First-principles data

According to r2SCAN+rVV10, the RP-type layered perovskite Sr3Ti2O7 ((001) film coherently strained to SrRuO3, space group I4/mmm) (remark: not checked against measurements) has a normalised weight w_O at the valence band edge of 0.98 and a Ti weight at the conduction band minimum (CBM) of 0.94. According to r2SCAN+rVV10, perovskite SrHfO3 with 1 Ga for Hf and 1 Ta for Hf in 8 formula units (lowest arrangement found, stress-free, space group P-1) (remark: not checked against measurements) has a normalised weight w_O at the valence band edge of 0.96, a Ta weight at the conduction band minimum (CBM) of 0.50, a Hf weight at the conduction band minimum (CBM) of 0.35 and an O weight at the conduction band minimum (CBM) of 0.10. At the r2SCAN+rVV10 level, perovskite CaTiO3 with 1 Al for Ti and 1 Nb for Ti in 8 formula units (lowest arrangement found, stress-free, space group P-1) (remark: not checked against measurements) shows a normalised weight w_O at the valence band edge of 0.95, a Ti weight at the conduction band minimum (CBM) of 0.77, a Nb weight at the conduction band minimum (CBM) of 0.17 and an O weight at the conduction band minimum (CBM) of 0.05. At the r2SCAN+rVV10 level, TiO2 in the rutile structure with Ce occupying 4 of the Ti sites in 8 formula units (one quasirandom arrangement, vanishing stress tensor, sp. gr. P1) (remark: not checked against measurements; the rutile cell is partly reconstructed) shows a normalised weight w_O at the valence band edge of 0.89, a normalised weight w_Ce at the valence band edge of 0.09 and a Ce weight at the conduction band minimum (CBM) of 0.98. At the r2SCAN+rVV10 level, rock-salt MgO with 2 Be for Mg in 16 formula units (lowest arrangement found, stress-free, space group Cc) (remark: not checked against measurements) shows a normalised weight w_O at the valence band edge of 0.97, an O weight at the conduction band minimum (CBM) of 0.49, a Mg weight at the conduction band minimum (CBM) of 0.37 and a Be weight at the conduction band minimum (CBM) of 0.14. According to r2SCAN+rVV10, Sn-doped anatase TiO2 (4 Sn replacing Ti per 8 f.u.) (one quasirandom arrangement, vanishing stress tensor, sp. gr. P2221) (remark: not checked against measurements) has a normalised weight w_O at the valence band edge of 0.96 and a Ti weight at the conduction band minimum (CBM) of 0.98. According to r2SCAN+rVV10, anatase TiO2 with 1 Ca for Ti and 2 interstitial H in 16 formula units (lowest arrangement found, stress-free, space group C2) (remark: not checked against measurements) has a normalised weight w_O at the valence band edge of 0.97 and a Ti weight at the conduction band minimum (CBM) of 0.96. At the r2SCAN+rVV10 level, rutile TiO2 with 4 Al_Ti and 2 V_O per 12-f.u. cell (one quasi-random cell, stress-free, space group Pm) (remark: not checked against measurements) shows a normalised weight w_O at the valence band edge of 0.98, a Ti weight at the conduction band minimum (CBM) of 0.90 and an O weight at the conduction band minimum (CBM) of 0.09. According to r2SCAN+rVV10, rutile TiO2 with 2 Lu for Ti and 1 O vacancy in 16 formula units (lowest arrangement found, stress-free, space group P1) (remark: not checked against measurements; the rutile cell can't hold a distortion that may lower it; 4f levels left out) has a normalised weight w_O at the valence band edge of 0.98, a Ti weight at the conduction band minimum (CBM) of 0.92 and an O weight at the conduction band minimum (CBM) of 0.07. According to r2SCAN+rVV10, TiO2 (anatase) with mixed substitutional and interstitial Sc doping (3 in place of Ti and 1 interstitial per 12 f.u.) (space group P1, fully optimized lattice, most stable atomic arrangement found) (remark: not checked against measurements) has a normalised weight w_O at the valence band edge of 0.96, a Ti weight at the conduction band minimum (CBM) of 0.84, an O weight at the conduction band minimum (CBM) of 0.09 and a Sc weight at the conduction band minimum (CBM) of 0.07. According to r2SCAN+rVV10, an anatase TiO2 supercell of 8 formula units with 2 Sc and 1 Mo substituting for Ti (most stable ordering identified (Cm), optimized at zero stress) (remark: not checked against measurements) has a normalised weight w_O at the valence band edge of 0.98, a Mo weight at the conduction band minimum (CBM) of 0.61, a Ti weight at the conduction band minimum (CBM) of 0.14, an O weight at the conduction band minimum (CBM) of 0.13 and a Sc weight at the conduction band minimum (CBM) of 0.12. According to r2SCAN+rVV10, TiO2 in its rutile form (coherently strained (101) film, biaxial ε∥ = -2%, P21/c symmetry) (remark: not checked against measurements) has a normalised weight w_O at the valence band edge of 0.98 and a Ti weight at the conduction band minimum (CBM) of 0.96. According to r2SCAN+rVV10, a periodic (001) heterostructure of rutile-structured TiO2 and SiO2 (periodic 2/1 stack of cation planes, vanishing stress tensor, sp. gr. P21/c) (remark: not checked against measurements) has a normalised weight w_O at the valence band edge of 0.98, a Ti weight at the conduction band minimum (CBM) of 0.88, an O weight at the conduction band minimum (CBM) of 0.07 and a Si weight at the conduction band minimum (CBM) of 0.05. At the r2SCAN+rVV10 level, perovskite CaZrO3 ((001) film at -2% biaxial strain, space group P21/m) (remark: not checked against measurements) shows a normalised weight w_O at the valence band edge of 0.96, a Zr weight at the conduction band minimum (CBM) of 0.86, an O weight at the conduction band minimum (CBM) of 0.08 and a Ca weight at the conduction band minimum (CBM) of 0.06. According to r2SCAN+rVV10, TiO2 in the rutile structure with Al on 1 of the Ti sites and H on 1 of the interstitial sites in 8 formula units (most stable candidate in the search, (101) layer of P1 symmetry locked in plane to the RuO2 lattice) (remark: not checked against measurements; for one orientation of the dopants) has a normalised weight w_O at the valence band edge of 0.96, a Ti weight at the conduction band minimum (CBM) of 0.95 and an O weight at the conduction band minimum (CBM) of 0.05. According to r2SCAN+rVV10, Al-doped rutile TiO2 with 2 Al replacing Ti and 1 O vacancy per 8 formula units (lowest arrangement found, (110) film strained 50% of the way to the lattice of RuO2, space group Cm) (remark: not checked against measurements) has a normalised weight w_O at the valence band edge of 0.98, a Ti weight at the conduction band minimum (CBM) of 0.90 and an O weight at the conduction band minimum (CBM) of 0.09. According to r2SCAN+rVV10, a perovskite superlattice with SrTiO3 and BaZrO3 layered parallel to the (111) plane (3 and 1 cation planes in turn, stress-free, space group R3) (remark: not checked against measurements) has a normalised weight w_O at the valence band edge of 0.98, a Ti weight at the conduction band minimum (CBM) of 0.86 and a Zr weight at the conduction band minimum (CBM) of 0.07. According to r2SCAN+rVV10, rutile TiO2 with 2 Y for Ti and 1 O vacancy in 8 formula units (lowest arrangement found, (001) film at -2% biaxial strain, space group Imm2) (remark: not checked against measurements) has a normalised weight w_O at the valence band edge of 0.98, a Ti weight at the conduction band minimum (CBM) of 0.93 and an O weight at the conduction band minimum (CBM) of 0.06. According to r2SCAN+rVV10, an anatase TiO2 supercell of 8 formula units with 1 Sc and 1 P substituting for Ti (most stable ordering identified (Cm), optimized at zero stress) (remark: not checked against measurements) has a normalised weight w_O at the valence band edge of 0.94, a normalised weight w_Ti at the valence band edge of 0.06 and a Ti weight at the conduction band minimum (CBM) of 0.96. At the r2SCAN+rVV10 level, rutile TiO2 with 2 Zn_Ti and 2 V_O per 8-f.u. cell (space group P1, fully optimized lattice, most stable atomic arrangement found) (remark: not checked against measurements; the rutile cell is probably only metastable) shows a normalised weight w_O at the valence band edge of 0.97, a Ti weight at the conduction band minimum (CBM) of 0.94 and an O weight at the conduction band minimum (CBM) of 0.06. According to r2SCAN+rVV10, a (111)-oriented rock-salt SrO/BaO superlattice (periodic 2/1 stack of cation planes, vanishing stress tensor, sp. gr. P-3m1) (remark: not checked against measurements) has a normalised weight w_O at the valence band edge of 0.91, a normalised weight w_Sr at the valence band edge of 0.05, a Sr weight at the conduction band minimum (CBM) of 0.55, a Ba weight at the conduction band minimum (CBM) of 0.39 and an O weight at the conduction band minimum (CBM) of 0.06. According to r2SCAN+rVV10, perovskite SrTiO3 with 1 Ga for Ti and 1 Nb for Ti in 8 formula units (lowest arrangement found, stress-free, space group P1) (remark: not checked against measurements) has a normalised weight w_O at the valence band edge of 0.97, a Ti weight at the conduction band minimum (CBM) of 0.78, a Nb weight at the conduction band minimum (CBM) of 0.15 and an O weight at the conduction band minimum (CBM) of 0.05. At the r2SCAN+rVV10 level, an anatase TiO2 supercell of 8 formula units with 1 Lu and 1 Ta substituting for Ti (space group P2, fully optimized lattice, most stable atomic arrangement found) (remark: not checked against measurements; its symmetry isn't settled; 4f levels left out) shows a normalised weight w_O at the valence band edge of 0.96 and a Ti weight at the conduction band minimum (CBM) of 0.97. At the r2SCAN+rVV10 level, rutile-type TiO2 with 1 Ca on the Ti sublattice and 2 F on the O sublattice per 16-formula-unit cell (space group P1, fully optimized lattice, most stable atomic arrangement found) (remark: not checked against measurements; the rutile cell can't hold a distortion that may lower it) shows a normalised weight w_O at the valence band edge of 0.97 and a Ti weight at the conduction band minimum (CBM) of 0.97.